Computed values

DFT-PBEsol gives Ag5CdSn2 (Pmm2, #25) (+1% [100] uniaxial strain) a lattice constant a of 4.790 angstrom, a unit-cell edge length b of 6.051 angstrom, a cell parameter along the c axis of 5.188 angstrom, a density ρ of 9.819 g/cm³, an average distance from each atom to its closest neighbor of 2.929 angstrom and a minimum first-shell distance around Cd of 2.908 angstrom.
PET-MAD-S 1.6 (machine-learned potential) predicts that HfZrNb2O8 (P-4m2, #115) has a V/N of 10.8 Å³ per atom.
PET-OMAD-S (machine-learned potential) predicts that Mg2PbSe2S (Cmc21, #36) has a modulus of rigidity (Hill average) of 6.51 GPa, a polycrystalline Young's modulus (Hill) of 18.28 GPa, a Voigt-Reuss-Hill Poisson ratio ν_VRH of 0.405, a polycrystalline longitudinal sound velocity of 3.035 km/s, a speed of sound (shear waves, polycrystal) of 1.215 km/s and a θD from the mean sound velocity of 134.9 K.
DFT-PBEsol predicts that TlPbBr3 (Pm-3m) has a bulk modulus K of 23 GPa.
MACE-MPA-0 (machine-learned potential) gives nickel diarsenide (Fm-3m, #225) (+0.5% [110] uniaxial strain) a total energy per atom referenced to zero strain of 0.060 meV/atom and a uniaxial tensile stress (negative in compression) of 0.233 GPa.
PBE+D3(BJ) predicts that anhydrous magnesium chloride (Pmma, #51) has a density ρ of 2.323 g/cm³, an average distance from each atom to its closest neighbor of 2.450 angstrom, a lattice constant a of 6.211 angstrom, a unit-cell edge length b of 3.591 angstrom, a cell parameter along the c axis of 6.102 angstrom and a closest interatomic contact involving magnesium of 2.364 angstrom. Measurements on MgCl2 (R-3m) find a density of 2.4 g/cm³.
B3LYP+D3(BJ) gives InGaAsSb (R3m) a calculated band gap of 0.68 eV.
DFT-PBE gives WMoCo2 (Cmmm) (on the lattice of TaMoCo2) a D(E) averaged from about 0.2 eV below to about 0.2 eV above EF of 0.714 states/eV per atom, an avg. Fermi velocity vF of 4.220 10⁵ m/s and a largest local magnetic moment (spin contribution) of 0.000 μ_B.
rev-vdW-DF2 gives ZnSnO2 (P4/nmm) a hole effective mass mh* harmonically averaged over directions of 0.682 mₑ.
PET-MAD-S 1.6 (machine-learned potential) predicts that Sc2In3AlN6 (Pmm2) (at 2 GPa) has a V/N of 11.4 Å³ per atom.
DFT (LDA) gives B2 PdIn a D(E) averaged from about 0.2 eV below to about 0.2 eV above EF of 0.350 states/eV per atom.
DFT (r2SCAN) predicts that ordered Sn0.1Ge0.7Si0.2 (R3m, #160) has a V/N of 23.4 Å³ per atom.